DFT results

Calculations on Pb4SnSe4Te [Cm] with r²SCAN yield a lattice parameter a of 7.616 angstrom, a unit-cell edge length b of 4.397 angstrom and a unit cell dimension c of 18.12 angstrom.
With r²SCAN, we obtain for KLaTi$_{2}$O$_{6}$ [Imm2, orthorhombic] a lattice parameter a of 5.522 angstrom, a unit-cell edge length b of 7.785 angstrom and a unit cell dimension c of 5.534 angstrom.
With r2SCAN+D3(BJ), we obtain for a Sb-for-Te substitution (Sb$_\text{Te}$) (next to 2 Ga and 1 In) in In$_{4}$Ga$_{2}$Te$_{3}$Se$_{3}$ [Cm, monoclinic] (substituted fraction x = 1/9) a lattice parameter a of 20.55 angstrom, a unit-cell edge length b of 4.103 angstrom, a unit cell dimension c of 9.636 angstrom, a mean dopant-site bond length (CN = 3) of 2.651 angstrom and a relative change in mean atomic volume of -0.746 %.
With r²SCAN, we obtain for Br substituting for Te (site 4 of 4) in Cd8STe7 [Amm2] (1 in 14) a lattice parameter a of 9.229 angstrom, a unit-cell edge length b of 9.206 angstrom, a unit cell dimension c of 12.87 angstrom, a mean dopant-site bond length (CN = 4) of 2.944 angstrom and a relative change in mean atomic volume of 0.750 %.